Compound  Space group  System  Theory  Remark  Result  experiment
Al2PCl  Pmn21  -  PBE+D3(BJ)  -  calculated minimum direct band gap 1.787 eV  -
nickel (Ni)  -  (111) thin film, thickness ~12 Å, Fe replacing the outermost Ni atoms  PBEsol  -  calculated band gap Eg 0.00 eV  -
TiWO4(010) slab  Cmmm  thickness t = 10.3 Å  optB88-vdW  -  surface formation energy 1.14 J/m²  -
In4B4N4AsP3  P3m1  -  PBEsol  -  mixing energy relative to InBNP and InBNAs in the P3m1 structure -0.051 meV atom⁻¹  -
GeSi5  Cm  Ge_Si^{0} (site 5 of 10), 36-atom supercell, Ge-rich conditions  MACE-MPA-0 (machine-learned potential)  -  formation enthalpy 0.14 eV  -
MoWS3Se  P3m1  Bi_Mo, x_Bi = 25%  PBE+D3(BJ)  -  cell length a 3.288 Å; lattice parameter c 12.05 Å; average distance from the impurity site to the 6 nearest atoms 2.627 Å; per-atom volume change ΔV/V0 5.112 %  -
GaInSSe  P3m1  2D form, 2L  PBE+D3(BJ)  -  cleaving energy 0.29 J/m²  -
rhombohedral LaAlO3  R-3c  -  PBE  -  cell length a 5.418 Å; lattice parameter c 13.20 Å; crystal density 6.349 g/cm3; average nearest-neighbor distance 2.038 Å; average distance from Al to its 6 nearest neighbors 1.924 Å  a = 3.778 Å (perovskite, pseudocubic one-formula cell), density = 6.51 g/cm³ (pseudocubic perovskite, single crystal, 298 K)
Sb2InGaSe4Te2  Cm  -  PBE+D3(BJ)  -  atomic volume 26.3 Å^3/atom  -
NiCoSi4  R-3m  -  PBEsol  -  atomic volume 12.7 Å^3/atom  -
AgIn  P-6m2  (11-20) surface, 9.5 Å film  LDA  doubtful  near-Fermi-level density of states (DOS, window half-width ≈ 0.2 eV) 0.323 states/eV per atom  -
Fe2TiZrH2(010) slab  Amm2  thickness t = 9.0 Å  PBE  -  near-Fermi-level density of states (DOS, window half-width ≈ 0.2 eV) 0.580 states/eV per atom; degree of spin polarisation around EF -35.22 %; largest local magnetic moment (spin contribution) 2.644 Bohr magnetons  -
SnFe3  -  (0001) thin film, thickness ~8 Å, Ga replacing the outermost Sn atoms  PBEsol  -  average nearest-neighbor distance 2.478 Å; vertical distance between the top and bottom atoms 6.425 Å; shortest interatomic distance between a substituted site and the remainder of the film 2.669 Å  -
SnSi3S4Se4  P1  -  PBEsol  -  average distance from Sn to its 4 nearest neighbors 2.490 Å  -
Al2GaAs3  P3m1  -  PBEsol  -  atomic volume 22.8 Å^3/atom  -
ordered Hf0.5Zr0.5O2  -  (010) thin film, roughly 10 angstroms thick, using the ordered phase's crystallographic axes, outermost oxygen atoms replaced by sulfur  HSE06@PBE  -  calculated minimum direct band gap 3.832 eV  -
AlGa3Te2Se2  -  sheet  PET-OMAD-S (machine-learned potential)  -  ΔHf -0.40 eV/atom  -
AlCuNi(100) slab  Imm2  thickness t = 4.1 Å  PBE  -  surface formation energy 1.89 J/m²  -
ordered Sn0.375Si0.625  P-43m  -  PBE  -  CBM effective mass 0.17 m0  -
GaIn4P4As  Cm  -  PBE  -  cell length a 7.246 Å; unit-cell parameter b 4.185 Å; lattice parameter c 17.27 Å  -
In3P2Sb  Imm2  -  PBE  -  cell length a 4.366 Å; unit-cell parameter b 13.11 Å; lattice parameter c 6.178 Å; crystal density 4.960 g/cm3; average nearest-neighbor distance 2.626 Å; closest atom–atom distance 2.588 Å  -
yttrium nickel borocarbide (YNi2B2C)  I4/mmm  (100) surface, thickness t = 5.3 Å  PET-OMat-S (machine-learned potential)  -  surface formation energy 2.05 J/m²  -
MgH2MoO5  P-1  neutral Mg vacancy, 36-atom cell  r²SCAN  -  calculated max. energy gap near EF 3.504 eV; calculated E_LUMO − E_HOMO 3.504 eV  -
HgZnSeTe(11-20) slab  R3m  thickness t = 6.6 Å  PBE  -  IP 5.31 eV  -